SrPdSn (Pnma); r2SCAN meta-GGA; reflectance trough wavelength 500 nm; reflectance at the dip 43 %
CaY₂Zn₉ (R-3m, no. 166); r2SCAN meta-GGA; reflectance trough wavelength 500 nm; reflectance at the dip 43 %
HfTi₂Ni₂ (P4/mbm, no. 127); r2SCAN meta-GGA; reflectance trough wavelength 440 nm; reflectance at the dip 50 %
CuMg3O4 (Pm-3m); r2SCAN meta-GGA; reflectance trough wavelength 470 nm; reflectance at the dip 1 %
BaCuGe (P-6m2, no. 187); r2SCAN meta-GGA; reflectance trough wavelength 430 nm; reflectance at the dip 16 %
Ag₂In (I4/mmm, no. 139); r2SCAN meta-GGA; reflectance trough wavelength 430 nm; reflectance at the dip 68 %
MgIrSi₂ (Cmcm, no. 63); r2SCAN meta-GGA; reflectance trough wavelength 630 nm; reflectance at the dip 38 %
BaAlAs₂ (Immm, no. 71); r²SCAN+rVV10; reflectance trough wavelength 530 nm; reflectance at the dip 26 %
Hf4PtAg (P4/mmm); r2SCAN meta-GGA; reflectance trough wavelength 460 nm; reflectance at the dip 48 %
HfZrNb₄ (F-43m, no. 216); r2SCAN meta-GGA; reflectance trough wavelength 700 nm; reflectance at the dip 57 %
Y3Au4Ge4 (Immm); r2SCAN meta-GGA; reflectance trough wavelength 690 nm; reflectance at the dip 48 %
Ba₄Bi₃O₁₁ (Amm2, no. 38); r2SCAN meta-GGA; reflectance trough wavelength 450 nm; reflectance at the dip 12 %